Calculations on the tin–oxygen complex (Sn_Si–O_i) in low quartz (silica) (charge +1, spin 1/2, about C1 symmetry, nucleus: Si with 4 O at 1.60 to 1.62 Å, 3.5 Å from the atom with the most spin) with DD-PBE0 on HSE06 geometries yield a local spin population from Voronoi analysis of 0.000 electrons.
With PBEsol on HSE06 geometries, we obtain for the carbon–fluorine complex (C_O–F_O) in baddeleyite-type hafnium oxide (charge 0, spin 1/2, on the O site with 4 Hf at a mean 2.20 Å and the O site with 3 Hf at a mean 2.08 Å, about C1 symmetry, nucleus: Hf with 6 O at 2.06 to 2.25 Å and 1 C at 2.24 Å, 2.24 Å from the atom with the most spin) (remark: this charge is never the stable one) a local spin population from Voronoi analysis of 0.030 electrons.
Calculations on interstitial Fe in 4H-SiC (space group P63mc) (4H polytype, charge 0, spin 1, about C3v symmetry, nucleus: Si with 4 C at 1.81 to 1.89 Å, 3.86 Å from the atom with the most spin, mean of 3 alike) with r2SCAN on HSE06 geometries yield a local spin population from Voronoi analysis of 0.004 electrons.
With HSE06, we obtain for a vacancy of Ge next to interstitial O in diamond-cubic Ge (space group Fd-3m) (at the measured lattice, charge -1, spin 1/2, about Cs symmetry, nucleus: Ge with 3 Ge at 2.46 to 2.55 Å, 3.19 Å from the atom with the most spin) (remark: probably depends on the cell's size; sensitive to the k-mesh) a local spin population from Voronoi analysis of 0.175 electrons, a Ns↑ − Ns↓ in the atom's PAW sphere of 0.066 electrons and a PAW-sphere p spin population of the atom of 0.059 electrons.
Calculations on the copper–vacancy complex (Cu_Zn–V_Zn) in wurtzite zinc oxide (space group P63mc) (charge 0, spin 3/2, about C1 symmetry, nucleus: O with 1 Cu at 1.94 Å and 3 Zn at 1.94 to 2.01 Å, 1.94 Å from the atom with the most spin) with r2SCAN on HSE06 geometries (remark: another electronic state than HSE06's; sensitive to the k-mesh) yield a local spin population from Voronoi analysis of 0.099 electrons.
With HSE06, we obtain for a substitutional cadmium impurity in diamond cubic silicon (space group Fd-3m) (charge 0, spin 1, about C3v symmetry, nucleus: Si with 4 Si at 2.36 Å, 3.73 Å from the atom with the most spin, mean of 6 alike) (remark: the ground state is unsure) a local spin population from Voronoi analysis of 0.035 electrons, a Ns↑ − Ns↓ in the atom's PAW sphere of 0.002 electrons, a PAW-sphere p spin population of the atom of 0.014 electrons and a d contribution to the site's PAW-sphere spin magnetisation of 0.001 electrons.
Calculations on interstitial hydrogen in zincblende gallium phosphide (space group F-43m) (charge 0, spin 1/2, about C3v symmetry, nucleus: P with 1 H at 1.50 Å and 4 Ga at 2.38 to 2.63 Å, 2.63 Å from the atom with the most spin) with r2SCAN on HSE06 geometries (remark: this charge is never the stable one) yield a local spin population from Voronoi analysis of 0.076 electrons.
Calculations on the aluminum–vacancy complex (Al_Si–V_N) in sinoite (disilicon dinitride oxide) (charge +1, spin 1/2, about C1 symmetry, nucleus: Si with 1 O at 1.62 Å and 3 N at 1.71 to 1.75 Å, 2.89 Å from the atom with the most spin) with PBEsol on HSE06 geometries (remark: this charge is never the stable one; not fully relaxed) yield a local spin population from Voronoi analysis of 0.006 electrons.
With r2SCAN on HSE06 geometries, we obtain for a vacancy of Ga next to interstitial H in zinc-blende GaAs (space group F-43m) (charge 0, spin 1, about Cs symmetry, nucleus: Ga with 4 As at 2.44 to 2.47 Å, 2.44 Å from the atom with the most spin, mean of 2 alike) (remark: the ground state is unsure) a local spin population from Voronoi analysis of 0.008 electrons.
Calculations on La on Zr's site in HfZrO4 (space group Pc) (polar orthorhombic phase, Hf and Zr in alternate (001) planes, charge +2, spin 3/2, about C1 symmetry, nucleus: La with 8 O at 2.29 to 2.91 Å, part of the defect, 4.7 Å from the atom with the most spin) with r2SCAN on HSE06 geometries (remark: a lower, rearranged state exists; the ground state is unsure; the defect's images may have set the spin's place) yield a local spin population from Voronoi analysis of 0.045 electrons.
With HSE06, we obtain for a vacancy of N next to interstitial H in β-Si3N4 (space group P63/m) (charge -3, spin 1/2, on the N site with 3 Si at a mean 1.74 Å, about Cs symmetry, nucleus: Si with 1 H at 1.57 Å, 3 N at 1.96 to 2.06 Å and 2 Si at 2.38 Å, with the most spin) a local spin population from Voronoi analysis of 0.198 electrons, a Ns↑ − Ns↓ in the atom's PAW sphere of 0.086 electrons, a PAW-sphere p spin population of the atom of 0.034 electrons and a d contribution to the site's PAW-sphere spin magnetisation of 0.006 electrons.
Calculations on aluminum on the nitrogen site in wurtzite aluminum nitride (charge +1, spin 3/2, about C3v symmetry, nucleus: Al with 4 N at 1.87 to 1.90 Å, 4.91 Å from the atom with the most spin, mean of 6 alike) with PBEsol on HSE06 geometries yield a local spin population from Voronoi analysis of 0.008 electrons.
Calculations on an indium–phosphorus divacancy (V_In–V_P) in ZB indium phosphide (charge +1, spin 1/2, about Cs symmetry, nucleus: P with 4 In at 2.55 to 2.57 Å, 4.07 Å from the atom with the most spin) with HSE06 yield a local spin population from Voronoi analysis of 0.040 electrons, a Ns↑ − Ns↓ in the atom's PAW sphere of 0.002 electrons and a PAW-sphere p spin population of the atom of 0.023 electrons.
With DD-PBE0 on HSE06 geometries, we obtain for a vacancy of Y in cubic Y2O3 (space group Ia-3) (charge -2, spin 1/2, on the Y site with 6 O at a mean 2.28 Å, about C1 symmetry, nucleus: Y with 6 O at 2.11 to 2.41 Å, 2.41 Å from the atom with the most spin) (remark: this charge is never the stable one) a local spin population from Voronoi analysis of -0.005 electrons.